DFT results

NbW$_3$ (#71), at 8 GPa; HISS; volume 16 Å³/atom